First-principles data

## MnFeB2 (P21/m)
DFT-PBEsol results
mean density of states in a window of roughly ±0.2 eV centred on EF: 0.519 states/eV per atom
spin polarization near EF: -52.93 %
largest atomic spin magnetic moment: 1.679 μ_B

## SrZrSe3 (P63/mmc), at 1.5 GPa
RPBE results
remark: doubtful
mean density of states in a window of roughly ±0.2 eV centred on EF: 0.215 states/eV per atom